Computed values

Ge–GaAsSb (Sb content 50%) heterointerface grown on In0.25Ga0.75As(110); HSE06 + SOC (remark: this method failed a lab check: barrier for electrons); band offset CBM(second layer) − CBM(first layer): 0.385 eV
In0.3125Ga0.6875Sb/In0.25Al0.75Sb on In0.125Al0.875Sb(001); HSE06 + SOC; band offset CBM(second layer) − CBM(first layer): 0.774 eV; band offset VBM(first layer) − VBM(second layer): 0.335 eV; calculated bandgap of the first layer: 0.299 eV; calculated bandgap of the second layer: 1.41 eV
InGaAs (In content 31.25%)–InAlAs (In content 50%) heterointerface grown on In0.25Al0.75As(001); HSE06 + SOC; band offset CBM(second layer) − CBM(first layer): 0.455 eV; band offset VBM(first layer) − VBM(second layer): 0.232 eV; calculated bandgap of the first layer: 0.801 eV; calculated bandgap of the second layer: 1.49 eV
Al0.6875Ga0.3125As0.25Sb0.75–Al0.5Ga0.5As0.25Sb0.75 heterointerface grown on InP(001); HSE06 + SOC; band offset CBM(second layer) − CBM(first layer): 0.0542 eV; band offset VBM(first layer) − VBM(second layer): -0.0896 eV; calculated bandgap of the first layer: 1.22 eV; calculated bandgap of the second layer: 1.19 eV
GaAsP (P content 6.25%)–AlAs heterointerface grown on GaAs0.1875P0.8125(001); HSE06 + SOC; band offset CBM(second layer) − CBM(first layer): -0.411 eV; band offset VBM(first layer) − VBM(second layer): 0.580 eV; calculated bandgap of the first layer: 1.52 eV; calculated bandgap of the second layer: 1.69 eV
In0.375Ga0.625As0.875Sb0.125–Al0.1875Ga0.8125As0.5625Sb0.4375 heterointerface grown on InP(001); HSE06 + SOC; band offset CBM(second layer) − CBM(first layer): 0.535 eV; band offset VBM(first layer) − VBM(second layer): -0.101 eV; calculated bandgap of the first layer: 0.502 eV; calculated bandgap of the second layer: 0.935 eV
In0.5Al0.5As/AlAs0.5Sb0.5 on InP(001); HSE06 + SOC; band offset CBM(second layer) − CBM(first layer): 0.400 eV; band offset VBM(first layer) − VBM(second layer): -0.263 eV; calculated bandgap of the first layer: 1.43 eV; calculated bandgap of the second layer: 1.57 eV
InGaAs (In content 87.5%)–In0.3125Al0.6875As0.8125Sb0.1875 heterointerface grown on InAs(001); HSE06 + SOC; band offset CBM(second layer) − CBM(first layer): 0.875 eV; band offset VBM(first layer) − VBM(second layer): 0.0163 eV; calculated bandgap of the first layer: 0.256 eV; calculated bandgap of the second layer: 1.15 eV
InAsSb (Sb content 12.5%)–AlAsSb (Sb content 43.75%) heterointerface grown on InAs(001); HSE06 + SOC; band offset CBM(second layer) − CBM(first layer): 0.995 eV; band offset VBM(first layer) − VBM(second layer): 0.160 eV; calculated bandgap of the first layer: 0.136 eV; calculated bandgap of the second layer: 1.29 eV
GaAsSb (Sb content 62.5%)–AlAs heterointerface grown on In0.17Ga0.83As(110); HSE06 + SOC; band offset CBM(second layer) − CBM(first layer): 0.0605 eV; band offset VBM(first layer) − VBM(second layer): 1.32 eV; calculated bandgap of the first layer: 0.574 eV; calculated bandgap of the second layer: 1.95 eV
InGaSb (In content 62.5%)–AlAsSb (Sb content 87.5%) heterointerface grown on In0.25Al0.75Sb(001); HSE06 + SOC; band offset CBM(second layer) − CBM(first layer): 0.595 eV; band offset VBM(first layer) − VBM(second layer): 0.474 eV; calculated bandgap of the first layer: 0.177 eV; calculated bandgap of the second layer: 1.25 eV
In0.4375Ga0.5625As0.9375Sb0.0625/InP on InP(001); HSE06 + SOC; band offset CBM(second layer) − CBM(first layer): 0.306 eV; band offset VBM(first layer) − VBM(second layer): 0.539 eV; calculated bandgap of the first layer: 0.539 eV; calculated bandgap of the second layer: 1.38 eV
Si–GeSn (Sn content 3.125%) heterointerface grown on Si0.96Ge0.04(110); HSE06 + SOC; band offset CBM(second layer) − CBM(first layer): 0.0695 eV; band offset VBM(first layer) − VBM(second layer): -1.13 eV; calculated bandgap of the first layer: 1.11 eV; calculated bandgap of the second layer: 0.0515 eV
AlAsSb (Sb content 43.75%)–In0.1875Al0.8125As0.6875Sb0.3125 heterointerface grown on InP(001); HSE06 + SOC; band offset CBM(second layer) − CBM(first layer): 0.104 eV; band offset VBM(first layer) − VBM(second layer): -0.0342 eV; calculated bandgap of the first layer: 1.55 eV; calculated bandgap of the second layer: 1.62 eV
Si0.0625Ge0.9375/Ge0.875Sn0.125 on Ge(001); HSE06 + SOC; band offset CBM(second layer) − CBM(first layer): -0.0833 eV; band offset VBM(first layer) − VBM(second layer): -0.294 eV; calculated bandgap of the first layer: 0.760 eV
Ca0.5Pb0.5TiO3–NaTa0.25Sb0.75O3 heterointerface grown on CaTiO3(001); a dielectric-dependent hybrid + SOC (remark: this method failed a lab check: barrier for electrons); band offset CBM(second layer) − CBM(first layer): 0.291 eV